The initial uptake of tricarbonyl(trimethylenemethane)ruthenium after the inhibitor (dimethylamino)trimethylsilane (100 Pa; a layer with a one-molecule gap in each cell wherever it stays) on disordered RuO2 layer on Ru(0001), with 3.8 OH per nm² (a model of ruthenium's native oxide) versus amorphous SiO2 with 4.1 OH per nm² (precursor at 10 Pa) was studied in transition-state theory on optB88-vdW//r2SCAN+rVV10 (no better than guessing on published processes) (remark: r2SCAN+rVV10 missed its lab check on sticking probabilities; first steps on ideal surfaces, not a film's selectivity; one patch of a glass that a learned potential made; the reference surface relaxed to a lower form; the slab has a lower form; this approach missed its lab check on selectivity; uptake on SiO2 is rough; uptake on oxidised Ru is rough), where its orders of magnitude in uptake-rate ratio, oxidized Ru over SiO$_2$, at 150 °C equals 5.7.